{"formula": "TiTa3O6", "sg": "R-3", "case": "(3-1-21) surface", "xc": "r2SCAN", "surface energy per unit area [J m⁻²]": 1.2}
{"formula": "cubic strontium germanate(100) slab", "xc": "r2SCAN", "remark": "may be polar", "surface energy per unit area [J m⁻²]": 1.3}
{"formula": "Y2Ir2O7", "sg": "Fd-3m", "case": "(111) surface", "xc": "r2SCAN", "surface energy per unit area [J m⁻²]": 1.4}
{"formula": "CsKNa₂Li₁₂Si₄O₁₆(101) slab", "sg": "I4/m", "xc": "r2SCAN", "remark": "may be polar", "surface energy per unit area [J m⁻²]": 0.8}
{"formula": "SrNi4B", "sg": "Pnma", "case": "(011) surface, no spin", "xc": "r2SCAN", "surface energy per unit area [J m⁻²]": 1.4}
{"formula": "K₃B₆O₁₀Br(112̄3) slab", "sg": "R3m", "xc": "r2SCAN", "remark": "perhaps lowered by a distortion", "surface energy per unit area [J m⁻²]": 0.8}
{"formula": "copper chromate(121) slab", "sg": "P1̄", "xc": "r²SCAN+U+rVV10", "surface energy per unit area [J m⁻²]": 0.5}
{"formula": "6H-aluminum nitride(213̄0) slab", "xc": "r2SCAN", "surface energy per unit area [J m⁻²]": 2.7}
{"formula": "Ni₃Ga₂Si₃(0001) slab", "sg": "R3̄m", "case": "nonmagnetic calculation", "xc": "r2SCAN", "surface energy per unit area [J m⁻²]": 1.3}
{"formula": "Mg₃Al₂N₄(100) slab", "sg": "C2/c", "xc": "r2SCAN", "surface energy per unit area [J m⁻²]": 1.2}
{"formula": "MgAl₂SiN₄(102) slab", "sg": "I4̄2m", "xc": "r2SCAN", "surface energy per unit area [J m⁻²]": 2.4}
{"formula": "As₂₃Se₂S₂₄Br₂₃(201) slab", "sg": "P1", "xc": "r²SCAN+rVV10", "surface energy per unit area [J m⁻²]": 0.1}
{"formula": "HfNi₄Zn(211) slab", "sg": "F4̄3m", "case": "nonmagnetic calculation", "xc": "r2SCAN", "surface energy per unit area [J m⁻²]": 2.3}
{"formula": "Cd₂Zn₄(NH₂)₃F₉(112) slab", "sg": "Cmc2₁", "xc": "r2SCAN", "remark": "perhaps lowered by a distortion", "surface energy per unit area [J m⁻²]": 0.5}
{"formula": "ZrPtGe(210) slab", "sg": "Pnma", "xc": "r2SCAN", "surface energy per unit area [J m⁻²]": 1.6}
{"formula": "MnIrGa2", "sg": "I4/mmm", "case": "(114) surface", "xc": "r2SCAN", "surface energy per unit area [J m⁻²]": 1.3}